First-principles data

An ordered monolayer of the aminosilane C22H49NSi (O-H* + R-SiMe2(NMe2) → O-SiMe2R* + HNMe2, R = octadecyl) on OH-terminated α-quartz SiO2(0001) with 9.7 geminal OH groups per nm² (1.95 molecules/nm², 2 per cell) was studied in r2SCAN+rVV10 on rev-vdW-DF2 geometries (remark: not checked against measurements), where its reaction energy per molecule relative to the uncoated surface and gas-phase molecules (negative = favorable) equals -1.87 eV.
A Zn atom (bonded to 5 O at 1.97 to 2.15 Å) in amorphous In-Ga-Zn oxide (In:Ga:Zn = 1:3:6) (defect-free, quenched sample 2) was studied in HSE06 on r2SCAN geometries (remark: such values missed their lab check; a learned potential made the glass), where its C_Q (e²qQ/h) of ⁶⁷Zn equals 15.1 MHz.